DFT-r2SCAN gives PtAg2Cu4 [I4/mmm] a density of states within about 0.2 eV of the Fermi energy of 0.309 states/eV per atom.
WC gives ZrCu6Al [P4/mmm] a density of states within about 0.2 eV of the Fermi energy of 0.574 states/eV per atom.
DFT-HSE06 predicts that Ti2SiMoC4 [P3m1] has a density of states within about 0.2 eV of the Fermi energy of 0.206 states/eV per atom.
DFT-PBEsol predicts that NbMoB2 [Amm2] has a density of states within about 0.2 eV of the Fermi energy of 0.386 states/eV per atom, an average Fermi velocity of 5.533 10⁵ m/s, a Voigt–Reuss–Hill shear modulus of 204.7 GPa, a Young's modulus (Voigt–Reuss–Hill average) of 500.8 GPa, a direction-averaged Drude plasma frequency of 5.932 eV and an orientation-averaged ρλ product of 8.952 10⁻¹⁶ Ω m².
DFT-HSE06 predicts that LaPdMnGe2 [I-4m2] has a density of states within about 0.2 eV of the Fermi energy of 0.241 states/eV per atom, a spin polarization near EF of 13.00 % and a highest spin magnetic moment among all atomic sites of 4.300 μ_B.
optB86b-vdW gives Ta3W5 [Im-3m] a density of states within about 0.2 eV of the Fermi energy of 0.487 states/eV per atom.
DFT-r2SCAN gives Pb4CGe3 [P-4m2] (+1.5% (001) biaxial strain) a density of states within about 0.2 eV of the Fermi energy of 0.238 states/eV per atom, a strain energy Es of 2.621 meV per atom and an avg. in-plane stress (+ = tension) of 0.949 GPa.
DFT-PBEsol gives BaAuGe3 [I4mm] a density of states within about 0.2 eV of the Fermi energy of 0.242 states/eV per atom.